At the DFT-HSE06 level, the (010) surface of Cd2HgS2Se in Imm2, orthorhombic (4.2 Å film) shows a calculated band gap of 2.42 eV.

At the DFT-HSE06 level, Pt2CuAl6 in Immm, orthorhombic shows a density of states within about 0.4 eV of the Fermi level of 0.344 states/eV per atom.

At the DFT-HSE06 level, the (11-20) surface of PbRuTeO6 in P312, trigonal (5.3 Å film) shows a net moment of 0.00 μB per atom.

According to r2SCAN0, Sr7H12Br2 in P-6 has a calculated widest gap near the Fermi level of 5.858 eV and a calculated gap between filled and empty levels of 5.858 eV.

According to DFT-PBEsol, the (010) surface of HfW3C4 in C2/m, monoclinic (7.8 Å film) has a work function of 4.34 eV.

At the SG4 level, the (100) surface of In6PSb5 in C2/m, monoclinic (12.9 Å film) shows a density of states within about 0.2 eV of the Fermi level of 0.427 states/eV per atom.

According to DFT-HSE06, the (10-10) surface of Ca6PdBi2 in P-62m, hexagonal (14.5 Å film) has a calculated band gap of 0.00 eV.

At the DFT-r2SCAN level, a substitutional Pt impurity at the Pd site (Pt(Pd)) (next to 6 Sn and 3 Y) in YPdSn in P31m, trigonal (1 in 9) shows a substitution energy of -0.49 eV.

At the r2SCAN+SOC level, the (010) surface of Pt3Cu2In in Cmmm, orthorhombic (12.1 Å film) shows a work function of 4.80 eV.

At the DFT-HSE06 level, the (001) surface of Ga2Al in P4/mmm (12.2 Å film) (remark: doubtful: it includes the strain energy of another functional's geometry) shows a surface energy of 0.42 J/m².

At the DFT-PBEsol level, a substitutional Cd impurity at the Zn site (Cd(Zn)) (site 4 of 4) in MgZn2O3 in Pm, monoclinic (1 in 16) shows a substitution energy of 1.07 eV.

At the DFT (LDA) level, Au2Cu2AlIn3Te8 in C2, monoclinic (remark: doubtful: it includes the strain energy of another functional's geometry) shows an energy of mixing from AuCuIn2Te4 and AuCuAl2Te4 in the I-4 structure of 5.457 meV/atom.

According to DFT-PBEsol, a neutral Te-on-Se antisite (Te(Se)) (site 3 of 4) in MgZn2Se2Te in P3m1, trigonal (48-atom cell, from the pure elements) has a defect formation energy of 0.98 eV.

According to DFT-r2SCAN, Au4In3Sb in I4/mmm, tetragonal has a lattice constant a of 5.651 Å and a lattice constant c of 11.50 Å.

At the SOGGA level, the (100) surface of La3Co in Pnma, orthorhombic (10.4 Å film) shows a density of states within about 0.2 eV of the Fermi level of 1.287 states/eV per atom.

At the DFT-HSE06 level, TlTaF6 in R-3, rhombohedral shows a calculated widest gap near the Fermi level of 5.958 eV and a calculated gap between filled and empty levels of 5.958 eV.

According to r2SCAN+SOC, the (010) surface of Zr6IrCu5 in Cmmm, orthorhombic (20.4 Å film) has a density of states within about 0.2 eV of the Fermi level of 0.976 states/eV per atom.

According to DFT-r2SCAN, a neutral Sb-on-As antisite (Sb(As)) (site 1 of 2) in Ga7PAs2Sb4 in Imm2, orthorhombic (28-atom cell) has a mean outward shift of the defect site's first shell of neighbours of 0.122 Å and a largest shift of a host atom of 0.137 Å.

At the DFT (LDA) level, the (11-20) surface of YScSe2 in R3m (5.7 Å film) shows a density of states within about 0.2 eV of the Fermi level of 0.691 states/eV per atom.

At the optPBE-vdW level, BaCa2MgSn2O8 in P-3, trigonal (remark: doubtful) shows a hole mass (harmonic mean over directions) of 2.194 m_e.

At the TASK level, a substitutional Zr impurity at the Sc site (Zr(Sc)) in Lu2ScAlO6 in C2/m, monoclinic (1 in 4) shows a net spin moment of the cell of 1 μB and a largest spin moment on one atom of 0.545 μB.

According to optB86b-vdW, a Bi substitutional on Al in Al6Ge5 in R-3c (with 8.33% bismuth) has a calculated gap between filled and empty levels of 0.000 eV.

At the DFT-PBEsol level, a neutral Ge monovacancy (V(Ge)) (site 4 of 10) in Ge10Si5C in P1, triclinic (32-atom cell) (remark: doubtful: it relaxed to a cell whose proportions differ from the given one's by over 8%) shows a density of states within about 0.4 eV of the Fermi level of 0.153 states/eV per atom.

At the DFT-HSE06 level, the (001) surface of Sr2Ga3 in Cmcm, orthorhombic (6.5 Å film) (remark: doubtful: it includes the strain energy of another functional's geometry) shows a surface energy of 0.83 J/m².